DFT (r2SCAN) run on tetragonal Ti2NbRu [P4/mmm] finished: density of electronic states at εF = 0.82 per eV per atom
DFT (r2SCAN) run on orthorhombic EuNi2Ga3 [Cmcm] finished: Bader partial charge averaged over Eu sites = 1.25 e, Bader partial charge averaged over Ni sites = -0.48 e, Bader partial charge averaged over Ga sites = -0.10 e
r²SCAN with spin–orbit coupling run on rhombohedral CsPt2S3 [R-3m] finished: spin-orbit-induced spin splitting in the valence band = 0.00 meV, α (VB spin splitting) = 0.00 eV Å, conduction-band spin splitting = 0.00 meV, conduction band spin splitting parameter αc = 0.00 eV Å
r²SCAN+U run on trigonal CaLaPuO6 [P-31c] finished: formation enthalpy = -3.0 eV/atom
r²SCAN+U run on Ca2CuWO6 [P21/c] finished: mean atoms-in-molecules (AIM) basin volume for Ca = 11.3 Å³, mean atoms-in-molecules (AIM) basin volume for Cu = 8.9 Å³, mean atoms-in-molecules (AIM) basin volume for W = 8.4 Å³, mean atoms-in-molecules (AIM) basin volume for O = 12.7 Å³
DFT (r2SCAN) run on tetragonal ScTi3Co4 [P4/mmm] finished: spontaneous magnetization = 0.30 T, spin polarization at the Fermi level = 61 %
DFT (r2SCAN) run on monoclinic Rb3CdB5O10 [P21/c] finished: formation enthalpy = -2.4 eV/atom
r²SCAN+rVV10 run on rhombohedral Ta4MoSe10 [R3m] finished: main component Vzz of the EFG tensor at Mo = -8.43 ×10²¹ V/m², Mo quadrupolar asymmetry parameter ηQ = 0.00, magnitude of the Mo quadrupole coupling constant = 4.48 MHz, highest nuclear quadrupole resonance frequency of molybdenum = 1.34 MHz